PBE0-D3(BJ)/SMD//B3LYP-D4 with no outer waters gives the aqueous conversion of [Zr(C3H3O4)(OH)(H2O)4]²⁺ (pentagonal bipyramidal, singlet, ligand bound by 2 carboxyl O, protonated at carboxyl O) to [Zr(C3H3O4)(OH)(H2O)5]²⁺ (dodecahedral, singlet, ligand bound by 2 carboxyl O, protonated at carboxyl O) (balanced by liquid water; ligand, in any protonation state: malonate) (remark: not checked against measurements) a Gibbs energy change under standard-state conditions at 25 °C of 10.5 kJ mol⁻¹. DD-PBE0 on HSE06 geometries gives the (Mg$_\text{Ti}$–H$_\text{i}$) defect complex in rutile (TiO$_2$) (charge 0, spin 1/2, about C1 symmetry, nucleus: H with 1 O at 0.98 Å and 1 Ti at 2.37 Å, part of the defect, 3.3 Å from the atom with the most spin) (remark: this charge is never the stable one) an isotropic component of the ¹H hyperfine tensor of 0.12 MHz, a T(¹H) (A∥ = A$_{iso}$ + 2T) of 1.76 MHz and a net unpaired spin inside the atomic Voronoi polyhedron of 0.000 electrons.